half-Heusler TiIrSb (F-43m) by DFT (r2SCAN) -> electron effective mass 0.65 m₀
wurtzite CdSe by DFT (r2SCAN) -> electron effective mass 0.10 m₀ [lab value: electron mass = 0.13 m_e (at Γ)]
Mg4TeSe3 (Cm) by DFT-PBEsol -> electron effective mass 0.19 m₀
cubic perovskite CsCdF3, +2% (001) biaxial strain by rSCAN -> electron effective mass 0.42 m₀
Ca2ZnN2 (I4/mmm), -0.8% (001) biaxial strain by GLLB-SC -> electron effective mass 1.35 m₀
B1 CaS by WC -> electron effective mass 0.40 m₀
NaLi5Sb2 (P3m1) by mBJ -> electron effective mass 0.37 m₀
zinc blende CdTe (F-43m), +3.6% (001) biaxial strain by DFT-PBE -> electron effective mass 0.04 m₀ [lab value: unstrained CdTe (F-43m): electron mass = 0.11 m_e (298 K)]
cubic InP (F-43m) by PBE+D3(BJ) -> electron effective mass 0.05 m₀ [lab value: electron mass = 0.08 m_e (cubic)]
TiSi3C4 (P-4m2), -2% biaxial strain in the (001) plane by DFT-PBE (remark: doubtful) -> electron effective mass 0.76 m₀
3C-SiC (F-43m), at 5 GPa by GFN1-xTB (tight binding) -> electron effective mass 0.42 m₀ [lab value: SiC (zincblende, F-43m) at ambient pressure: electron mass = 0.31 m_e]
ZnSiN2 (R3m), +0.75% (0001) biaxial strain by PBE+D3(BJ) -> electron effective mass 0.22 m₀